Calculated properties

With HSE06, we obtain for a substitutional Mg impurity at the Al site (MgAl) in α-aluminum oxide (space group #167) (charge +1, spin 1, about C1 symmetry, nucleus: Al with 6 O at 1.83 to 1.99 Å, 6.31 Å from the atom with the most spin) (remark: the isotropic part lacks core polarization) an isotropic ²⁷Al hyperfine coupling a of -11.6 MHz and an axial ²⁷Al hyperfine coupling b (A∥ = a + 2b) of 0.43 MHz.

Calculations on a substitutional O impurity at the N site next to a N vacancy (ON–VN) in aluminum nitride (charge -1, spin 1/2, about Cs symmetry, nucleus: Al with 4 N at 1.86 to 1.90 Å, 5.2 Å from the atom with the most spin, mean of 2 alike) with HSE06 (remark: the isotropic part lacks core polarization) yield an isotropic ²⁷Al hyperfine coupling a of 25.6 MHz and an axial ²⁷Al hyperfine coupling b (A∥ = a + 2b) of 1.64 MHz.

With r2SCAN on HSE06 geometries, we obtain for Al on Zr's site next to a vacancy of O in HfZrO4 (space group Pc) (polar orthorhombic phase, Hf and Zr in alternate (001) planes, charge +2, spin 1/2, on the O site with 2 Hf and 2 Zr at a mean 2.19 Å, about C1 symmetry, nucleus: Al with 6 O at 1.92 to 1.98 Å, part of the defect, 1.95 Å from the atom with the most spin) (remark: the isotropic part lacks core polarization) an isotropic ²⁷Al hyperfine coupling a of -23.8 MHz and an axial ²⁷Al hyperfine coupling b (A∥ = a + 2b) of 0.83 MHz.

With HSE06, we obtain for a substitutional Al impurity at the Si site next to the Cu interstitial (Al_{Si}–Cu_{i}) in alpha-quartz silica (charge -1, spin 1/2, about C2 symmetry, nucleus: Al with 4 O at 1.69 to 1.75 Å, part of the defect, 2.7 Å from the atom with the most spin) (remark: this charge is never the stable one; the isotropic part lacks core polarization) an isotropic ²⁷Al hyperfine coupling a of 3.08 MHz and an axial ²⁷Al hyperfine coupling b (A∥ = a + 2b) of 0.25 MHz.

With r2SCAN on HSE06 geometries, we obtain for a substitutional Al impurity at the Si site next to the O interstitial (Al_{Si}–O_{i}) in 4H-silicon carbide (space group #186) (4H polytype, charge 0, spin 1/2, on the quasi-cubic site of Si, about Cs symmetry, nucleus: Al with 1 O at 1.86 Å and 4 C at 1.93 to 2.36 Å, part of the defect, 2.36 Å from the atom with the most spin) (remark: the isotropic part lacks core polarization) an isotropic ²⁷Al hyperfine coupling a of -10.3 MHz and an axial ²⁷Al hyperfine coupling b (A∥ = a + 2b) of 1.11 MHz.